Simulation summary

| crystal | symmetry | system | functional | result |
|---|---|---|---|---|
| LaGaSe2 | #5 | neutral La vacancy defect, 32-atom cell, from the pure elements | r2SCAN meta-GGA | formation enthalpy 6.07 eV |
| TaCoAl5 | #123 | Ir-for-Co substitution, 1 in 4 | DFT (PBEsol) | substitution energy E_sub -0.56 eV |